First-principles data

CdMgSSe (space group P3m1, trigonal), -1.5% (0001) biaxial strain / PBEsol / lowest optical phonon at the zone centre (negative if imaginary): 52.05 cm⁻¹ / mean lattice thermal conductivity at 300 K: 7.384 W/(m K) / lattice thermal conductivity across the c axis at 300 K: 8.098 W/(m K) / lattice thermal conductivity along the c axis at 300 K: 5.957 W/(m K) / mean lattice thermal conductivity at 300 K with a single isotope of each element: 7.587 W/(m K)
AuNa5O2Te (space group P4/mmm, tetragonal) / PET-OMAD-S (machine-learned potential) / lowest optical phonon at the zone centre (negative if imaginary): 67.65 cm⁻¹ / mean lattice thermal conductivity at 300 K: 2.064 W/(m K) / lattice thermal conductivity across the c axis at 300 K: 2.097 W/(m K) / lattice thermal conductivity along the c axis at 300 K: 1.997 W/(m K) / mean lattice thermal conductivity at 300 K with a single isotope of each element: 2.069 W/(m K)
ThAg2Rb2S4 (space group C2/m, monoclinic), constrained to the K2Ag2ThS4 lattice / PBEsol / lowest optical phonon at the zone centre (negative if imaginary): 63.16 cm⁻¹ / mean electronic relative permittivity: 5.774 / long-wavelength refractive index (mean over directions): 2.403
Ga4PBi2Sb (space group R3m, rhombohedral) / PBEsol / lowest optical phonon at the zone centre (negative if imaginary): 26.67 cm⁻¹
AuPt7 (space group Fm-3m, cubic) / HSE06 / lowest optical phonon at the zone centre (negative if imaginary): 78.59 cm⁻¹
Co4RhNb (space group F-43m, cubic) / PBEsol / lowest optical phonon at the zone centre (negative if imaginary): 102.2 cm⁻¹
CoW2Ta3 (space group P4/mmm, tetragonal) / EAM (force field) / lowest optical phonon at the zone centre (negative if imaginary): 77.96 cm⁻¹
WC-type TaC / r2SCAN / lowest optical phonon at the zone centre (negative if imaginary): 484.5 cm⁻¹
LiCsS (space group P-6m2, hexagonal) / PBEsol+D3(BJ) / lowest optical phonon at the zone centre (negative if imaginary): 117.2 cm⁻¹
PdAgO2 (space group Pmmm), +2% biaxial strain in the (001) plane, other dimensions held / PBEsol / lowest optical phonon at the zone centre (negative if imaginary): 116.1 cm⁻¹
skippenite (Bi2Se2Te) (space group R-3m), at 1.5 GPa / r²SCAN+D3(BJ) / lowest optical phonon at the zone centre (negative if imaginary): 45.26 cm⁻¹ / mean lattice thermal conductivity at 300 K: 2.204 W/(m K) / lattice thermal conductivity across the c axis at 300 K: 2.589 W/(m K) / lattice thermal conductivity along the c axis at 300 K: 1.436 W/(m K) / mean lattice thermal conductivity at 300 K with a single isotope of each element: 2.217 W/(m K) [experimental value: Bi2Se2Te (R-3m): thermal conductivity = 1.45 W/(m K) (n-type, conductivity 8.3e4 S/m), thermal conductivity = 1.45 W/(m K) (total, n-type), thermal conductivity = 1.45 W/(m K) (n-type)]
Nb3HfSi2C6 (space group P3m1, trigonal), constrained to the HfTi3Si2C6 lattice / MACE-MPA-0 (machine-learned potential) / lowest optical phonon at the zone centre (negative if imaginary): 37.98 cm⁻¹